Simulation summary

When tetragonal Ir9Y8Na3 (P4/mmm, tetragonal) is calculated with r2SCAN+rVV10, the formation energy is -0.58 eV/atom.